Calculated properties

Within r²SCAN (VASP, unrelaxed, k points: 4, spin orbit: False), Si-site B at the junction of amorphous Hf₀.₅₀Si₀.₅₀ with Si (sample no. 3, layer 2, site no. 4, local environment: 2 Hf, 4 Si) is found to have an E_seg (bulk → site) of -1.18 eV and a shift in the Schottky barrier for electrons of 0.138 eV. a substitutional selenium impurity at the a-Ti₀.₃₃(Si,Ge)0.67-on-Si₀.₅Ge₀.₅ contact (sample 4, atomic plane 3, Si site 2, first shell of 1 Ge and 3 Si) was studied in HSE06 with spin–orbit coupling, where its E_seg (bulk → site) equals -1.04 eV and its shift in the Schottky barrier for electrons equals -0.210 eV. an atom of antimony migrating along Si(0)–Si(II)–O at the model A (110) Si–SiO₂ interface (entry 66, 2.34 Å Si–Si bond, 151° Si–O–Si angle) was studied in HSE06, where its formation energy E_f relative to the atom in bulk crystalline Si equals 4.08 eV, its reaction energy of the hop equals 1.04 eV and its activation barrier E_a for the diffusion jump equals 1.07 eV. Within r²SCAN (CP2K, on a learned potential's structure, transmission mesh ang: 130), a GB in Ru with boundary plane (101̄1) is found to have a RA product of 0.268 fΩ m². the reaction of HF with F2Si in an H-capped Si2O2 ring was studied in CCSD(T) (PySCF, jul-cc-pV(D+d)Z), where its ΔE‡ equals 0.441 eV and its energy change of the reaction equals -1.566 eV. Within r²SCAN (VASP), O_ads on Pt(111) covered with one monolayer of Ru and then dosed with 30 L of O₂ at 200 K is found to have a differential O adsorption energy at the final coverage of -2.41 eV and a mean ΔE_ads per adsorbed O atom of -2.88 eV. a substitutional tin impurity at the a-Ti₀.₅₀(Si,Ge)0.50-on-Si₀.₅Ge₀.₅ contact (sample 13, atomic plane 3, Si site 1, first shell of 1 Ge and 3 Si) was studied in HSE06 with spin–orbit coupling, where its E_seg (bulk → site) equals 0.17 eV and its shift in the Schottky barrier for electrons equals 0.061 eV. Within r²SCAN (our DFT code, on VASP's structure), substitutional As on Si site 4 of plane 5, with 4 Si nearest neighbors, in sample 14 of an amorphous Ti₀.₅₀Si₀.₅₀ contact to Si is found to have an E_seg (bulk → site) of -0.24 eV and a shift in the Schottky barrier for electrons of -0.611 eV. Within LDA (VASP, on a learned potential's structure, mesh ang: 32), a Σ5(310) grain boundary in Cu with C in hole 2 and C for its roomy atom and S for its tight atom is found to have a segregation energy per defect of -1.05 eV and a grain boundary formation energy of -1.51 J/m^2. Within HSE06 (our DFT code, free layers: 2, k points: 12, layers: 4), O/Tc(0001) (ε = -3%) is found to have an E_ads(O) at 1/4 ML of -3.42 eV and a work function at 1/4 ML relative to the clean surface of 0.43 eV. Within HSE06 (CP2K, on relaxed structures, mesh: 1, spin orbit: False), the Ga jump from Si³⁺ to Si⁴⁺ via bridging O in amorphous SiO₂ with an O vacancy (across bridge 1, ∠Si–O–Si = 115°) is found to have a reaction energy of the hop of 0.06 eV. oxygen on a monolayer of Ir on Os on Ir(111) at +2% strain was studied in the mean of r²SCAN and BEEF-vdW, where its E_ads(O) at 1/4 ML equals -1.50 eV, its vertical vibrational frequency of oxygen at a coverage of 1/4 monolayer equals 433 cm⁻¹ and its surface–subsurface layer swap energy with adsorbed O equals -0.048 eV/atom. Within HSE06 (VASP, on a learned potential's structure, coarse mesh), the Σ = 11 (113) boundary in iridium with phosphorus segregated to the large-volume substitutional site is found to have a segregation energy per defect of -1.56 eV and a grain boundary formation energy of -1.34 J/m^2. Within a tunnelling model on HSE06 with spin–orbit coupling, substitutional B on Si site 2 of plane 2, with 4 Si nearest neighbors, in sample 3 of an amorphous Ni₀.₅₀Si₀.₅₀ contact to Si is found to have a log₁₀(ρ_c in Ω·cm²) of -9.35. B for Si in plane 2 (site 2, with 4 Si as neighbours) at a contact of amorphous Ti0.50Si0.50 on Si, sample 10 was studied in r2SCAN, where its volume change on adding the dopant equals -11.5 Å^3, its energy remaining after the dopant is removed equals 0.00046 eV and its absolute value of the volume change that persists after the dopant is removed equals 0.063 Å^3. the Cl-doped Ir Σ11(332) grain boundary (loose and tight sites both substituted) was studied in r²SCAN (VASP, on a learned potential's structure, cutoff ev: 450, mesh ang: 32), where its segregation energy per defect equals -2.73 eV. a Σ5(210) grain boundary in Cu with O in hole 1 was studied in r²SCAN (CP2K, on a learned potential's structure, mesh ang: 28, transmission mesh ang: 130), where its RA product equals 1.249 fΩ m². B migration along the Si⁰-Si³⁺-O path at a rough Si(001)/SiO₂ interface (entry 34, Si-Si bond length 2.35 Å, Si-O-Si angle 145°) was studied in HSE06, where its reaction energy of the hop equals 0.270 eV. Within r²SCAN (VASP, relaxed, arrangements: 3, mesh: 4, test path: True), the silicon migration pathway O–Si(IV)–O at the interface between (111) silicon and SiO₂ (model A, around site 16, 139° and 152° Si–O–Si angles) is found to have an activation barrier E_a for the diffusion jump of 2.46 eV. In in a void of the film (site 2, with 1 Mo and 7 Si as neighbours) at a contact of amorphous Mo0.33Si0.67 on Si, sample 3 was studied in HSE06 with spin–orbit coupling, where its E_seg (bulk → site) equals -1.14 eV and its shift in the Schottky barrier for electrons equals -0.156 eV. atomic oxygen on the Al monolayer supported on Pt(111) was studied in r²SCAN (VASP, cutoff ev: 600, free layers: 3, k points: 16, layers: 6, spin orbit: False), where its E_ads(O) at 1/4 ML equals -4.90 eV and its vertical vibrational frequency of oxygen at a coverage of 1/4 monolayer equals 457 cm⁻¹. sample 2 of the a-Ti₀.₃₃(Si,Ge)0.67/Si₀.₅Ge₀.₅ contact stack with As in place of Ge in the film (site 5, coordination shell of 5 Ti, 1 Ge and 1 Si) was studied in r2SCAN, where its volume change on adding the dopant equals 0.935 Å^3, its energy remaining after the dopant is removed equals 2e-05 eV and its absolute value of the volume change that persists after the dopant is removed equals 0.038 Å^3. the formation of H₃Si–Si(NH₂)(SiH₃)–OH from Si(NH₂)(SiH₃) and H₃Si–OH by insertion was studied in CCSD(T) (Psi4, basis: cc-pV(T+d)Z), where its overall reaction energy equals -156.86 kJ/mol. Within r2SCAN, As for Si in plane 4 (site 1, with 4 Si as neighbours) at a contact of amorphous Pt0.50Si0.50 on Si, sample 3 is found to have a volume change on adding the dopant of 2.75 Å^3, an energy remaining after the dopant is removed of 0.00091 eV and an absolute value of the volume change that persists after the dopant is removed of 0.075 Å^3.